tetragonal GeO₄Ti in I-4m2, no. 119 by DFT-PBEsol -> incompressibility 193 GPa
orthorhombic AlGa₃Nb₄ in Pmm2, no. 25 by r²SCAN+SOC -> DOS within ~0.2 eV of E_F 0.259 states/eV per atom
rhombohedral AlInO₃ in R3c, no. 161 by MACE-MPA-0 (machine-learned potential) -> incompressibility 167 GPa
YNi3Si2 in P6/mmm by DFT-r2SCAN -> V/N 13.7 Å3/atom
monoclinic Cs₂S₃Si in C2/m, no. 12, +1% uniaxial strain along [100] by DFT-HSE06 -> theoretical minimum vertical band gap 4.095 eV, strain energy 0.202 meV atom⁻¹, uniaxial stress (+ tensile, − compressive) 0.221 GPa
rhombohedral CNNbTa in R-3m, no. 166, +1.2% uniaxial strain along [0001] by DFT-r2SCAN -> mean ε_trans -0.315 %
orthorhombic Cd₃Mg₂Se₅ in Imm2, no. 44 by DFT-HSE06 -> theoretical minimum vertical band gap 2.172 eV
trigonal GeSSb₄Te₆ in P-3m1, no. 164 by rev-vdW-DF2 (remark: doubtful: the gap is so narrow that the bands may be crossed or inverted) -> theoretical bandgap 0.11 eV
monoclinic Au₆CuFe₂ in C2/m, no. 12 by DFT-PBEsol -> total magnetic moment per atom 0.72 Bohr magnetons per atom
Sr3Bi2Te6 in R-3m by r²SCAN+D3(BJ) -> V/N 36.1 Å3/atom
rhombohedral GeSc₄Se₈Sn in R3m, no. 160 by DFT-PBEsol -> formation energy from the elements -1.21 eV atom⁻¹
tetragonal Ba₂CoCu₂O₂Se₂ in I4/mmm, no. 139 by SevenNet-l3i5 (machine-learned potential) -> V/N 18.8 Å3/atom
trigonal Ge₂Pt₂Zn in P-3m1, no. 164, at 2 GPa by DFT-HSE06 -> DOS within ~0.2 eV of E_F 0.239 states/eV per atom
trigonal Al₂Ga₂SSe₃ in P3m1, no. 156, at 4 GPa by DFT (LDA) -> V/N 21.0 Å3/atom
tetragonal Mn₂NbNi₄Ta in P4/mmm, no. 123, +0.5% uniaxial strain along [001] by MACE-MPA-0 (machine-learned potential) -> V/N 12.9 Å3/atom
cubic GeNNd₃ in Pm-3m, no. 221 by DFT-r2SCAN -> DOS within ~0.2 eV of E_F 1.149 states/eV per atom, degree of spin polarisation around E_F 75.15 %, maximum atom-resolved spin moment 3.030 μB
tetragonal AgC₂Cs in P4₂/mmc, no. 131 by DFT-HSE06 -> theoretical minimum vertical band gap 3.584 eV
La2YBiO4Te2 in Amm2, -1% uniaxial strain along [010] by DFT-HSE06 -> theoretical bandgap 1.71 eV
trigonal C₂Sc₃ in P-3m1, no. 164 by DFT-HSE06 -> theoretical bandgap 0.00 eV
NaCl-type InP, +1.6% uniaxial strain along [110] by DFT-PBEsol -> DOS within ~0.2 eV of E_F 0.529 states/eV per atom, mean carrier speed at the Fermi energy 7.456 10⁵ m/s, strain energy 1.547 meV atom⁻¹, uniaxial stress (+ tensile, − compressive) 1.439 GPa
hexagonal SeZn in P6₃mc, no. 186 by GW (G0W0 from PBE) -> theoretical minimum vertical band gap 2.409 eV; vs measured: SeZn (F-43m): band gap 2.82 eV
monoclinic C₆H₁₅N₃O₇ in P2₁, no. 4, at 3 GPa by r²SCAN+D3(BJ) (remark: without LO-TO splitting) -> highest phonon wavenumber at q = 0 (without LO–TO splitting) 3482 1/cm
monoclinic GeSi₃Te₄Ti₂Zr₂ in Cc, no. 9 by DFT-PBEsol -> V/N 19.9 Å3/atom
hexagonal NaO₂Ta in P6₃/mmc, no. 194 by vdW-DF-C09 -> V/N 10.8 Å3/atom